Simulation summary

With r2SCAN-D4/SMD//B3LYP-D4, we obtain for the hydrolysis of the Ge-Ge bond in Ge(GeH3)3-GeH3 (a cluster model of germanium) in aqueous solution (neat H₂O, direct path not via an adduct, 3 added explicit H₂O) (remark: this method missed its lab check) a complexation free energy at 25 °C (reactant complex minus separated reactants) of 19.7 kJ mol⁻¹, a Gibbs energy of the first intermediate relative to the separated reactants (with the bond broken and a new group on the center, 25 °C) of 157.3 kJ/mol, a Gibbs energy of the 2nd intermediate with respect to the infinitely separated reactants at 25 °C (bond ruptured, new group attached to the centre) of 154.9 kJ mol⁻¹ and a Gibbs free energy of the product complex relative to the separated reactants at 25 °C of 48.8 kJ mol⁻¹.

Calculations on the isolated neutral Kr–Sn diatomic system (Kr → Sn (at rest), vs. E_lab, classical scattering on the repulsive part of V(r), lowest state found) with scalar-relativistic r2SCAN (remark: not checked against measurements) yield a nuclear stopping cross-section ε_n at an incident energy of 171 eV of 433 eV Å², a nuclear stopping cross-section ε_n at an incident energy of 512 eV of 798 eV Å², a nuclear stopping cross-section ε_n at an incident energy of 1706 eV of 1480 eV Å² and a nuclear stopping cross-section ε_n at an incident energy of 5118 eV of 2310 eV Å².

With transition-state theory on r2SCAN+rVV10, we obtain for the reaction O-H* + HfCp(NMe2)3 → O-Hf(C5H5)(NMe2)2* + HNMe2 (HfCp(NMe2)3 = (cyclopentadienyl)tris(dimethylamido)hafnium) at a full inhibitor layer of butyltrihydroxysilane (bound by Si(nBu)(OH)3 + OH* → SiC4H11O3* + H2O; 4.2 per nm²), less one molecule per cell, on amorphous HfO2 with 6.7 OH per 100 Å² of surface (in-plane cell area 1.19 nm², pressure of the gas 10 Pa) (remark: not checked against measurements; a lower path may exist; from a constrained structure, not a true saddle; one patch of a glass that a learned potential made; the final products' energy is unknown; the reference layer relaxed to a lower form; with estimated vibrations) a log10 of the net rate per site in s⁻¹ at 150 °C, for this reaction in the absence of competing ones of -49.2, a log10 of the net rate per site in s⁻¹ at 250 °C, for this reaction in the absence of competing ones of -41.2 and a log10 of the net rate per site in s⁻¹ at 350 °C, for this reaction in the absence of competing ones of -35.7.

Calculations on perovskite CaTiO3 with 1 Y for Ti and 1 F for O in 8 formula units (lowest arrangement found, stress-free, space group P1, pseudocubic axes a ≤ b ≤ c) with r2SCAN+rVV10 (remark: not checked against measurements; includes local shifts around the defects) yield an average polar shift of Ti in the a direction of 0.061 angstrom, a b component of the average Ti polar displacement of 0.062 angstrom and an average polar displacement of Ti along c of 0.014 angstrom.

Calculations on antipolar orthorhombic Pbca Hf0.5Zr0.5O2 with a calcium cation fraction of 3.12% and a compensating oxygen-vacancy concentration of 1.56% of O sites (no applied stress, one SQS realization with cell contents Zr16Hf15CaO63) with r2SCAN meta-GGA (remark: not checked against measurements) yield an energy above the polar orthorhombic phase (Pca2_1) of -11.6 meV per formula unit.

Calculations on a Si atom (bonded to 2 H and 2 N, and to Co of the surface) of intact adsorbed SiH2(NEt2)2 on Si-terminated bare CoSi2(111) surface (outermost trilayer Si-Co-Si) (0.91 nm⁻² coverage) with PBEsol ΔSCF on r2SCAN+rVV10 geometries (remark: not checked against measurements; partly dissociated, with a bond stretched by over 18%; at best metastable, as a reacted form is lower) yield a core-level Si 2p3/2 binding-energy shift (relative to Si bonded to 2 H and 2 N in gaseous SiH2(NEt2)2, after adding the adsorbate-free surface's work function) of -0.94 eV.

With ωB97M-V//ωB97X-D3(BJ), we obtain for O atom loss from gas-phase In(O)H⁻ to give InH⁻ (remark: not checked against measurements) a dissociation energy D_0 of 3.93 eV.

Calculations on the band of the scissor of SiH2 bonded to two Si (2 modes per cell) at the reacting site before the step H* + H* → H2(g) (with both atoms from the first of two neighbouring top atoms that aren't dimerised (SiH-H and SiH-H); each site atom also has an outer H) on H-terminated Si(001)-(2×1) (lateral cell size 2.4 nm²) with r2SCAN+rVV10 (remark: not checked against measurements; this method's intensities are noisy on Si and Ge, and weak ones by twofold or more) yield an out-of-plane IR intensity per cell of 25 km/mol.

With r2SCAN meta-GGA, we obtain for Hf hopping between interstitial positions in A-type lanthanum oxide (path: the lowest for long-range travel within one plane, charge +4) (remark: it may have changed its form; not checked against measurements) a diffusion barrier at -2% equibiaxial strain in the (001) plane of 1.686 eV and a diffusion barrier at +2% equibiaxial strain in the (001) plane of 1.633 eV.

Calculations on the gas-phase dissociative electron attachment e⁻ + RuH2Cl → RuH2⁻ + Cl with ωB97M-V//ωB97X-D3(BJ) (remark: not checked against measurements; a species has a lower, rearranged form) yield a thermodynamic threshold (T = 0 K) of 2.34 eV.

With r2SCAN meta-GGA, we obtain for an O atom (bonded to 4 In; 3.48 Å from the defect) at an O vacancy (charge +2; the missing O was bonded to 2 In and 2 Ga; nearest metals In at 2.2 Å, Ga at 2.4 Å, In at 2.5 Å, Ga at 2.6 Å and Ga at 3.4 Å) in amorphous indium gallium oxide with an atomic In:Ga ratio of 3:1 (remark: not checked against measurements; a learned potential made the glass; includes a lasting rearrangement of the glass; without the cell's charged background, about 0.2 eV higher per unit of positive charge; with the core hole its sign may differ) an O 1s binding energy shift without final-state effects, relative to the O average in the defect-free film of 0.14 eV and an O 1s binding energy shift without final-state effects, relative to the same atom in the absence of the defect of 0.03 eV.

Calculations on an Al-on-Si substitution in hafnon (hafnium silicate) (spin magnetic moments of 2 and 1 μB in charge states +1 and 0, respectively) with DD-r2SCAN + one-dimensional multiphonon theory with HSE06 coupling (remark: the same atoms are lower as another defect; the carrier changes its orbital on the way; from an extrapolated curve; near or past the s-wave limit, so it only shows fast capture; such values missed their lab check badly, and real capture can be far faster) yield a hole-capture cross section of the 0 charge state at 300 K, direct multiphonon process of 1.3e-14 cm².

With HSE06 ΔSCF on r2SCAN+rVV10 geometries, we obtain for a surface Al atom (bonded to 5 O; 1.4 Å below the adsorbate-free surface's top heavy atom) beside the adsorbed product of the step OH* + EtSH → SEt* + H2O on hydroxyl-covered (0001) face of alpha-Al2O3 bearing 15.3 bridged OH groups per square nanometre (0.73 nm⁻² coverage) (remark: its lab check passed, but had no case like this; the product may have lower forms) an Al 2p3/2 BE shift from the substrate signal of 0.46 eV.

Calculations on HfO2:Ti (6.25 cat%) in the monoclinic P21/c phase (no applied stress, one SQS realization with cell contents Hf30Ti2O64) with r2SCAN+rVV10 (remark: not checked against measurements) yield a K_VRH of 190 GPa and a shear modulus (Voigt–Reuss–Hill average) of 102 GPa.

Calculations on the gas-phase dissociation InMeF⁻ → InF⁻ + CH3 with ωB97M-V//ωB97X-D3(BJ) (remark: not checked against measurements) yield a dissociation energy D_0 of 2.24 eV.

With transition-state theory on r2SCAN+rVV10 (no better than guessing on published processes), we obtain for the initial uptake of WF6 after the inhibitor butanethiol (100 Pa; a full layer wherever it stays) on bare TiN(100) surface versus an amorphous SiO2 surface with 4.1 OH per nm² (precursor pressure of 10 Pa) (remark: this method missed its lab check on sticking probabilities; first steps on ideal surfaces, not a film's selectivity; one patch of a glass that a learned potential made; the slab has a lower form; this approach missed its lab check on selectivity; uptake on TiN(100) may be too high) a base-10 logarithm of the TiN(100)-to-SiO2 uptake rate ratio at 250 °C of -10.0.

Calculations on Ge on N's site in beta-Si3N4 (space group P63/m) (charge -2, spin 1/2, on the N site with 3 Si at a mean 1.74 Å, about Cs symmetry, nucleus: Si with 3 N at 1.77 to 1.83 Å and 1 Ge at 2.19 Å, with the most spin) with HSE06 hybrid DFT (remark: this charge is never the stable one; the isotropic part lacks core polarization) yield an isotropic hyperfine constant a(²⁹Si) of -357 MHz and a b(²⁹Si) (A∥ = a + 2b) of -29.3 MHz.

With r2SCAN+rVV10, we obtain for Y,Ce-codoped polar orthorhombic (Pca2_1) Hf0.5Zr0.5O2 with Y on 6.25% and Ce on 3.12% of the cation sites and compensating vacancies on 1.56% of the O sites (fully relaxed (zero stress), one Zr15Hf14Y2CeO63 SQS realization, single ferroelectric domain, Voigt axes 1 ∥ long lattice vector and 3 ∥ P counted from fluorite) (remark: not checked against measurements) a C11 of 369 GPa, a C22 of 381 GPa, a C33 of 378 GPa, a C23 of 127 GPa, a C13 of 119 GPa and a C12 of 148 GPa.

Calculations on the reaction Ga(CH3)3(g) + NH2* → NH(Ga(CH3)2)* + CH4(g) (exchange with a surface group; the two bonds swap partners) at a surface Al atom on AlN(0001) with co-adsorbed H on surrounding sites (H-covered to 0.75 monolayer, next to an H-covered Al, 1.00 nm² periodic surface cell) with HSE06-D3(BJ)//r2SCAN+rVV10 (remark: not checked against measurements; a lower path may exist; the surface rearranged as it relaxed) yield a barrier height referenced to the adsorbed state of 1.49 eV, a TS energy vs. separated reactants of 0.83 eV, a reverse activation energy from the adsorbed products of 2.84 eV and an energetic span of the reaction path, desorption included (largest rise from any state to a later one) of 1.49 eV.

Calculations on atomic Ti on the Si-terminated C54-TiSi2(111) surface precovered with 8.8 Si atoms/nm² (simulation cell of 1.36 nm² in the surface plane) with rev-vdW-DF2 (remark: this method missed its lab check on clean surfaces) yield a formation energy with solid elemental Ti as reference of -0.66 eV and a ΔE_ads relative to the clean surface (positive = weaker adsorption) of -0.43 eV.

Calculations on a Cl atom (bonded to Ti of the surface) of reacted SiMe3Cl (split into C3H9Si (on N and Ti) and Cl (on Ti)) on bare TiN (100) substrate (0.86 nm⁻² coverage) with PBEsol ΔSCF on r2SCAN+rVV10 geometries (remark: not checked against measurements; other products may be lower) yield a core-level Cl 2p3/2 binding-energy shift (relative to Cl bonded to Si in gaseous SiMe3Cl, after adding the adsorbate-free surface's work function) of -4.25 eV.

With PBEsol on r2SCAN geometries, we obtain for an added Cu atom in a-ZnSnO3 (energetically preferred site of each cell, arithmetic mean over cells) (remark: not checked against measurements; a learned potential made the glass; charge or spin leaves the guest in some cells; a charge between them is left out, as it didn't stay on the guest; inside a band) an ε(+/-) − E_v of 0.74 eV.

With LAK, we obtain for NiP (nickel monophosphide) (space group Pbca, orthorhombic) (structure optimized with r2SCAN, axes chosen so that b > c > a) a ballistic-limit conductance per cross-sectional area, current crossing the (001) plane of 0.239 ×10¹⁵ S/m², a ballistic-limit conductance per cross-sectional area, current crossing the (100) plane of 0.245 ×10¹⁵ S/m², a ballistic-limit conductance per cross-sectional area, current crossing the (010) plane of 0.275 ×10¹⁵ S/m², a ballistic-limit conductance per cross-sectional area, current crossing the (110) plane of 0.257 ×10¹⁵ S/m², a ballistic-limit conductance per cross-sectional area, current crossing the (101) plane of 0.249 ×10¹⁵ S/m² and a ballistic-limit conductance per cross-sectional area, current crossing the (011) plane of 0.256 ×10¹⁵ S/m².

Calculations on sulfur at a Σ7 (321)[-111] symmetrical tilt grain boundary in face-centered cubic iridium (solute coverage of 1.21 nm⁻²) with r2SCAN meta-GGA (remark: this method missed its lab check) yield a lowest segregation energy E_seg,min with respect to the most stable solute site in bulk Ir (negative if bound) of -2.04 eV.